Computed values

tetragonal ordered Cs0.25Rb0.5K0.25H in P4/mmm, ε_biax = -4.5% in the (001) plane by DFT (PBEsol) => lowest optical phonon at the zone centre (negative if imaginary) 16.16 cm⁻¹